Simulation summary

At the r2SCAN ΔSCF on r2SCAN+rVV10 geometries level, a surface Ru atom (bonded to 3 H and 9 Ru, and to B of the adsorbate; 0.1 Å above the adsorbate-free surface's top heavy atom; one of 3 alike) beside intact adsorbed BH3 on Ru(0001) fully covered with fcc-site H (0.99 nm⁻² coverage) (remark: its lab check passed, but had no case like this; a bond of the surface opens) shows a Ru 3d5/2 core-level binding energy (CLBE, Fermi-level reference, aligned to one measured peak) of 280.07 eV, a Ru 3d5/2 relative binding energy (substrate line set to zero) of 0.08 eV, an initial-state Ru 3d5/2 chemical shift referenced to the substrate signal of 0.03 eV and a final-state relaxation term in BE(Ru 3d5/2) − BE(substrate Ru 3d5/2) of 0.05 eV.
At the PBEsol ΔSCF on r2SCAN+rVV10 geometries level, a Ru atom (in a molecule with no bond to the surface; bonded to 10 C) of intact adsorbed Ru(EtCp)2 on hydroxylated α-Al2O3 (0001) facet with bridge-bonded OH at a surface concentration of 15.3/nm² (0.73 nm⁻² coverage) (remark: its lab check passed, but had no case like this; its calibration, in a metal, may not carry over; less sure for a transition metal in a compound) shows a Ru 3d5/2 core-level binding energy (CLBE, from the surface's pre-adsorption vacuum level, aligned to one measured peak) of 284.62 eV.
At the r2SCAN ΔSCF on r2SCAN+rVV10 geometries level, a Ru atom (bonded to 6 C, and to 4 Rh of the surface) of intact adsorbed RuCp2 on clean Rh(111) (1.01 nm⁻² coverage) (remark: its lab check passed, but had no case like this; partly dissociated, with a bond stretched by over 18%; its calibration, in a metal, may not carry over; at best metastable, as a reacted form is lower; less sure for a transition metal in a compound) shows a Ru 3d5/2 core-level binding energy (CLBE, Fermi-level reference, aligned to one measured peak) of 279.76 eV.
According to r2SCAN ΔSCF on r2SCAN+rVV10 geometries, a Ru atom (bonded to 8 C, and to Si and Ge of the surface) of intact adsorbed RuCp2 on bare Si0.5Ge0.5(100), with buckled dimers (p(2×2)) (coverage 0.82 per nm²) (remark: its lab check passed, but had no case like this; one random arrangement of the alloy; partly dissociated, with a bond stretched by over 18%; its calibration, in a metal, may not carry over; less sure for a transition metal in a compound) has a Ru 3d5/2 core-level binding energy (CLBE, from the surface's pre-adsorption vacuum level, aligned to one measured peak) of 285.51 eV.
At the HSE06 ΔSCF on r2SCAN+rVV10 geometries level, a Ru atom (in HO2Ru; bonded to H and 2 O, and to C of the surface) of reacted RuO4 (split into HORu (with H from the slab, on C) and 3 × O (on Si)) on Si(111) surface with each topmost Si atom capped by one CH3 (0.87 nm⁻² coverage) (remark: its lab check passed, but had no case like this; its calibration, in a metal, may not carry over; other products may be lower; less sure, as electrons probably drifted into a level that the hole pulls down; less sure for a transition metal in a compound) shows a Ru 3d5/2 core-level binding energy (CLBE, from the surface's pre-adsorption vacuum level, aligned to one measured peak) of 285.49 eV.